DFT results

RbTaSBr4 (space group C2), neutral O interstitial, 28-atom cell, from the pure elements
functional: MACE-MPA-0 (machine-learned potential)
remark: doubtful: it includes the strain energy of another functional's geometry
E_f: -1.15 eV

Ti3VZnAlC2 (space group Cm)
functional: DFT-HSE06
calculated band-gap energy: 0.00 eV